{"formula": "lanthanum nickel germanide (LaNiGe₂)", "sg": "Cmcm, #63", "case": "(001) surface plane, 6.3 Å film", "xc": "LDA", "N(E) within ~0.2 eV of E_F [states/eV per atom]": 0.832}
{"formula": "strontium palladium silicide (SrPd₄Si₄)", "sg": "I4/m, #87", "xc": "HSE06", "N(E) within ~0.2 eV of E_F [states/eV per atom]": 0.110}
{"formula": "Nb₂WS₄Se₂", "sg": "Cm, #8", "xc": "rVV10", "N(E) within ~0.2 eV of E_F [states/eV per atom]": 0.693, "Hill shear modulus [GPa]": 28.75, "E_VRH [GPa]": 72.79, "Hill-averaged Poisson ratio": 0.266}
{"formula": "Zr3Pd2In", "sg": "P4/mmm", "case": "(110) surface, 4.4 Å film", "xc": "HSE06", "N(E) within ~0.2 eV of E_F [states/eV per atom]": 0.900}
{"formula": "MgZrPd2", "sg": "P4/mmm", "case": "(110) surface, 6.8 Å film", "xc": "HSEsol", "N(E) within ~0.2 eV of E_F [states/eV per atom]": 0.393}
{"formula": "Mg-Pd-Zn compound Mg₃PdZn", "sg": "C2/m, #12", "case": "(001) surface plane, 11.3 Å film", "xc": "PBEsol", "N(E) within ~0.2 eV of E_F [states/eV per atom]": 0.450}
{"formula": "Ir-In-Al compound Ir₃InAl₂", "sg": "P4/mmm, #123", "case": "(110) surface plane, 10.5 Å film", "xc": "MS1", "N(E) within ~0.2 eV of E_F [states/eV per atom]": 0.438}
{"formula": "GdPt2Ge2", "sg": "P4/nmm", "case": "(100) surface, 8.5 Å film", "xc": "r2SCAN", "N(E) within ~0.2 eV of E_F [states/eV per atom]": 0.353, "spin polarization ratio near the Fermi energy [%]": 7.60, "highest spin magnetic moment among all atomic sites [μB]": 7.096}
{"formula": "iron zirconium silicide (Fe₂ZrSi₂)", "sg": "I4/mmm, #139", "xc": "r2SCAN", "N(E) within ~0.2 eV of E_F [states/eV per atom]": 0.657}
{"formula": "Mg-Pd compound Mg₃Pd", "case": "(112̄0)-oriented film, about 12 Å thick", "xc": "HISS", "remark": "doubtful", "N(E) within ~0.2 eV of E_F [states/eV per atom]": 0.454}
{"formula": "W-Mo compound W₆Mo", "sg": "Fmmm, #69", "case": "(010) surface plane, 8.9 Å film", "xc": "AM05", "remark": "doubtful", "N(E) within ~0.2 eV of E_F [states/eV per atom]": 0.802}
{"formula": "Ru-Co-Ni compound Ru₂Co₃Ni₂", "sg": "Cm, #8", "case": "(010) surface plane, 8.9 Å film", "xc": "HSE06", "N(E) within ~0.2 eV of E_F [states/eV per atom]": 0.278, "spin polarization ratio near the Fermi energy [%]": -21.94, "highest spin magnetic moment among all atomic sites [μB]": 2.274}
{"formula": "yttrium hafnium antimonide (YHfSb)", "case": "(100)-oriented film, about 8 Å thick (on the ordered crystal's own axes), with Lu for the outermost Y", "xc": "r2SCAN", "N(E) within ~0.2 eV of E_F [states/eV per atom]": 0.968}
{"formula": "WSi₂C₃", "sg": "I4̄m2, #119", "case": "(100) surface plane, 4.7 Å film", "xc": "PBEsol", "N(E) within ~0.2 eV of E_F [states/eV per atom]": 0.177}
{"formula": "Pd3Se4", "sg": "C2/m", "xc": "HSE06", "N(E) within ~0.2 eV of E_F [states/eV per atom]": 0.348}
{"formula": "Zr3SiN", "sg": "Cmcm", "xc": "PBEsol", "N(E) within ~0.2 eV of E_F [states/eV per atom]": 0.460, "Hill shear modulus [GPa]": 101.4, "E_VRH [GPa]": 254.6, "Hill-averaged Poisson ratio": 0.256, "longitudinal acoustic velocity (polycrystalline average) [km/s]": 6.906, "transverse elastic wave velocity in the polycrystal [km/s]": 3.958}
{"formula": "Co-Ni-Cu compound CoNiCu", "sg": "P4/nmm, #129", "case": "(100) surface plane, 4.9 Å film", "xc": "r2SCAN", "N(E) within ~0.2 eV of E_F [states/eV per atom]": 0.787, "spin polarization ratio near the Fermi energy [%]": -57.74, "highest spin magnetic moment among all atomic sites [μB]": 2.009}
{"formula": "calcium gold indium germanide (Ca₃AuIn₃Ge₂)", "sg": "P6̄2m, #189", "xc": "optB88-vdW", "N(E) within ~0.2 eV of E_F [states/eV per atom]": 0.213}
{"formula": "zirconium aluminum molybdenum nitride (ZrAlMoN₃)", "sg": "I4mm, #107", "case": "(110) surface plane, 8.6 Å film", "xc": "PBEsol", "remark": "doubtful", "N(E) within ~0.2 eV of E_F [states/eV per atom]": 0.317}
{"formula": "ScMo5", "sg": "C2/m", "case": "(100) surface, 19.1 Å film", "xc": "r2SCAN", "N(E) within ~0.2 eV of E_F [states/eV per atom]": 0.798}
{"formula": "Co-Ni-Cu-Al compound CoNiCuAl₂", "sg": "P3m1, #156", "case": "(112̄0) surface plane, 7.8 Å film", "xc": "PBEsol", "N(E) within ~0.2 eV of E_F [states/eV per atom]": 0.700}
{"formula": "LaSn", "case": "(001) film, about 13 Å thick, with Eu for the outermost La", "xc": "PBEsol", "remark": "doubtful", "N(E) within ~0.2 eV of E_F [states/eV per atom]": 1.503}
{"formula": "Mg4La2PtAg", "sg": "Amm2", "xc": "PBEsol", "N(E) within ~0.2 eV of E_F [states/eV per atom]": 0.574}
{"formula": "erbium tin germanide (ErSnGe)", "sg": "Cmcm, #63", "xc": "r²SCAN+SOC", "N(E) within ~0.2 eV of E_F [states/eV per atom]": 1.191, "highest spin magnetic moment among all atomic sites [μB]": 2.787, "maximum on-site orbital magnetic moment (absolute value) [μB]": 1.076}
{"formula": "Mn-Ga compound Mn₂Ga₃", "sg": "P4/m, #83", "case": "(110) surface plane, 8.5 Å film", "xc": "PBEsol", "remark": "doubtful", "N(E) within ~0.2 eV of E_F [states/eV per atom]": 0.725, "spin polarization ratio near the Fermi energy [%]": -20.85}
{"formula": "Mn-Pd compound Mn₂Pd₃", "sg": "I4/mmm, #139", "case": "(101) surface plane, 9.0 Å film", "xc": "TM", "remark": "not the ground state", "N(E) within ~0.2 eV of E_F [states/eV per atom]": 0.446, "spin polarization ratio near the Fermi energy [%]": -23.68, "highest spin magnetic moment among all atomic sites [μB]": 4.217}
{"formula": "Nb-Ir-Pt compound Nb₃IrPt₂", "sg": "P4/mmm, #123", "case": "(101) surface plane, 10.9 Å film", "xc": "r2SCAN", "N(E) within ~0.2 eV of E_F [states/eV per atom]": 0.860}
{"formula": "tantalum molybdenum carbide (Ta₂Mo₂C₃)", "sg": "C2/m, #12", "case": "(010) surface plane, 7.7 Å film", "xc": "AM05", "N(E) within ~0.2 eV of E_F [states/eV per atom]": 0.547}
{"formula": "scandium hafnium boride (Sc₂HfB₆)", "sg": "P6/mmm, #191", "case": "(101̄0) surface plane, 18.8 Å film", "xc": "PBEsol", "N(E) within ~0.2 eV of E_F [states/eV per atom]": 0.286}
{"formula": "Zr-Co-Ga compound Zr₂CoGa₃", "sg": "P6₃/mmc, #194", "case": "(101̄0) surface plane, 4.5 Å film", "xc": "PBEsol", "N(E) within ~0.2 eV of E_F [states/eV per atom]": 1.093, "highest spin magnetic moment among all atomic sites [μB]": 0.730}
{"formula": "ThAsS", "sg": "P4/nmm", "case": "(101) surface, 10.7 Å film", "xc": "HSE06", "remark": "doubtful", "N(E) within ~0.2 eV of E_F [states/eV per atom]": 0.230}
{"formula": "Mg4Pt2PdAg", "sg": "R-3m", "case": "(11-20) surface, 9.0 Å film", "xc": "HSE06", "N(E) within ~0.2 eV of E_F [states/eV per atom]": 0.318}